First-principles data

[DFT-PBEsol] Co2Pt2NiAl in C2/m, uniaxial strain ∥ [001]: -3%: d_max from Al to its first coordination shell = 2.658 Å, strain averaged over the two transverse directions = 0.873 %